Formula & Case & Functional & Remark & Thermochemical threshold at 0 K [eV] \\
\hline
gas-phase dissociative attachment (e + CF$_{3}$CH$_{2}$CH$_{3}$ → C$_{2}$H$_{5}$ + CF$_{3}$⁻) & parent molecule: 1,1,1-trifluoropropane & PBE0-D3(BJ)//ωB97X-D3(BJ) & not checked against measurements & 2.62 \\
gas-phase dissociative electron attachment e⁻ + SnH2Et → SnHEt⁻ + H & - & CCSD(T)//ωB97X-D3(BJ) & not checked against measurements & 1.00 \\
gas-phase dissociative ionization e⁻ + MgCpH → MgH⁺ + Cp + 2 e⁻ & - & B2GP-PLYP-D3(BJ)//ωB97X-D3(BJ) & not checked against measurements & 10.66 \\
electron-induced heterolysis Ge(NH$_{2}$)$_{4}$ → Ge(NH$_{2}$)$_{3}$⁺ + NH$_{2}$⁻ in the gas phase & - & B2GP-PLYP-D3(BJ)//ωB97X-D3(BJ) & not checked against measurements & 9.13 \\
the gas-phase dissociative ionization e⁻ + Mo(OH)3 → Mo(OH)2⁺ + OH + 2 e⁻ & - & ωB97M-V//ωB97X-D3(BJ) & not checked against measurements & 11.51 \\
the gas-phase ion-pair formation e⁻ + WCl2Br → WCl2⁺ + Br⁻ + e⁻ & - & B2GP-PLYP-D3(BJ)//ωB97X-D3(BJ) & not checked against measurements & 8.60 \\
gas-phase dissociative ionization e⁻ + GaMeCl → GaCl⁺ + CH3 + 2 e⁻ & - & CCSD(T)//ωB97X-D3(BJ) & not checked against measurements & 10.74 \\
gas-phase electron-impact dissociative ionization SnH$_{2}$Br$_{2}$ + e⁻ → H⁺ + SnHBr$_{2}$ + 2e⁻ & - & r2SCAN-D4//ωB97X-D3(BJ) & not checked against measurements & 16.43 \\
gas-phase ion-pair formation e⁻ + GaH2(SiMe3) → GaH2⁻ + SiMe3⁺ + e⁻ & - & B2GP-PLYP-D3(BJ)//ωB97X-D3(BJ) & not checked against measurements & 8.06 \\
the gas-phase ion-pair formation e⁻ + Si(O)Me2 → SiMe2⁺ + O⁻ + e⁻ & - & ωB97M-V//ωB97X-D3(BJ) & not checked against measurements & 12.80 \\
electron-induced ion-pair dissociation of gaseous Mo(CO)₂(NH₃) into NH₃⁺ and Mo(CO)₂⁻ & - & r2SCAN-D4//ωB97X-D3(BJ) & not checked against measurements; a ground state's spin is unsure & 9.76 \\
gas-phase dissociative ionization e⁻ + Nb(NtBu)H2 → Nb(NtBu)H⁺ + H + 2 e⁻ & - & B2GP-PLYP-D3(BJ)//ωB97X-D3(BJ) & not checked against measurements & 9.41 \\
gas-phase dissociative electron attachment e⁻ + SiH3(Me-amd) → SiH3 + Me-amd⁻ & Me-amd: N,N'-dimethylacetamidinato & B2GP-PLYP-D3(BJ)//ωB97X-D3(BJ) & not checked against measurements & 2.22 \\
TeBr + Br⁻ channel of DEA to gaseous TeBr$_{2}$ & - & ωB97M-V//ωB97X-D3(BJ) & not checked against measurements & -1.30 \\
electron-induced fragmentation of gas-phase PtF into F⁺, a neutral platinum atom and 2 outgoing electrons & - & ωB97M-V//ωB97X-D3(BJ) & not checked against measurements; a ground state's spin is unsure & 21.04 \\
the gas-phase dissociative electron attachment e⁻ + SnH2(NMe2)2 → SnH(NMe2)2 + H⁻ & - & B2GP-PLYP-D3(BJ)//ωB97X-D3(BJ) & not checked against measurements & 2.35 \\